At the HSE06, of the electrons alone, at long wavelengths level, MoZrO₅ [C2/c] shows a n of 1.828 and a linear birefringence of 0.149.

At the r²SCAN, against HSE06's band edges level, the zinc interstitial in BiYO₃ [R3c] shows a donor level below the CBM of 1.57 eV and a deepest defect level measured from the nearest band edge of 1.57 eV.

According to r²SCAN+rVV10, Sn₇CoLa₃ [Amm2] has a mass density of 7.50 g/cm³, an energy relative to competing phases of 7 meV per atom, an atomization energy per atom of 4.45 eV per atom and a DOS(EF) of 0.38 per eV per atom.

According to HSE06 hybrid DFT, double perovskite TaLa₂NaO₆ has a calculated electronic band gap of 5.70 eV.